| compound | space group | case | functional | remark | result |
|---|---|---|---|---|---|
| Al5 Ni1 Ru4 | C2/m, monoclinic | - | r²SCAN+rVV10 | - | mean density of states in a window of roughly ±0.4 eV centred on E$_{F}$ 0.517 states/eV per atom |
| Au1 Hf2 Rh2 | P4/mbm, tetragonal | (100) face, t$_{film}$ = 11.0 Å | HSE06 | doubtful: it includes the strain energy of another functional's geometry | surface formation energy 1.84 J/m2 |
| Pt5 Rh1 | - | (100) thin film, about 10 Å thick, with iridium in place of the outermost platinum | LDA | - | electron work function 5.96 eV |
| Sn4S5SeTe2 | Pm | P substituting for S (site 3 of 5), 1 in 10 | r²SCAN+D3(BJ)+SOC | - | mean density of states in a window of roughly ±0.4 eV centred on E$_{F}$ 0.186 states/eV per atom |